Simulation summary

1. 3C-SiC (F-43m), Co_Si, electrically neutral, paramagnetic with 1 unpaired e⁻: DFT-r2SCAN (remark: rough, as its spin state depends on the k-points) distance from Co to C (the 3 nearest C) 1.92 Å, distance from Co to C (the 4th nearest C) 1.93 Å